Computed values

compound  symmetry  theory  D(E) averaged from about 0.4 eV below to about 0.4 eV above EF [states/eV per atom]
Al4 S1 Te3  Pm-3m  DFT (r2SCAN)  0.346
Ga2 In1 Ti5  I4/mcm  DFT (r2SCAN)  1.191